Calculated properties

We ran HSE06 on a neutral In-on-Zn antisite in ScInZnSe3 (Cmcm) (36-atom cell) and found that its theoretical largest energy gap near the Fermi level is 1.672 eV and its theoretical electronic gap between occupied and empty levels is 0.000 eV.

We ran TM on RuTi$_4$ (R-3m) (remark: doubtful: it includes the strain energy of another functional's geometry) and found that its E$_{form}$ is -0.31 eV atom⁻¹.

We ran PBEsol on NiSn4Sb5 (Fmmm) and found that its theoretical bandgap energy is 0.00 eV.

We ran r2SCAN on the (100) facet of RuMnScSi$_2$ (I-4m2) (5.8 Å thin film) and found that its WF is 4.35 eV.